First-principles data

With rev-vdW-DF2, we obtain for the reaction Mo(CH2CHCH2)Cp(CO)2* → Mo(CH2CHCH2)Cp(CO)* + CO* on Mo(321) precovered with 1.8 (Cp) per nm² (1.67 nm² cell) a Mo-C distance in the transition state (breaking bond) of 3.23 Å, a magnitude of the transition state's imaginary frequency (rigid slab) of 117 cm-1, a net Bader charge on the adsorbate in the transition state of -3.20 e and a zero-point correction to the forward barrier of -0.01 eV.